crystal; symmetry; method; result
TiPtGa; P63/mmc; r2SCAN; "mass density 11.32 g/cm³; energy above the convex hull of competing phases 17 meV per atom; cohesive energy of the solid 5.29 eV atom⁻¹; total density of states (TDOS) at E_F 0.43 per eV per atom"
OsIrAl2; Fm-3m, No. 225; r2SCAN; "mass density 13.54 g/cm³; energy above the convex hull of competing phases 1 meV per atom; cohesive energy of the solid 6.38 eV atom⁻¹; total density of states (TDOS) at E_F 0.40 per eV per atom"
Cu2MgGeTe4; I-42m, No. 121; r2SCAN; "mass density 5.36 g/cm³; energy above the convex hull of competing phases 28 meV per atom; cohesive energy of the solid 3.14 eV atom⁻¹"
CsNaSn; P-3m1, No. 164; rev-vdW-DF2; "mass density 3.00 g/cm³; energy above the convex hull of competing phases 54 meV per atom; total density of states (TDOS) at E_F 0.22 per eV per atom"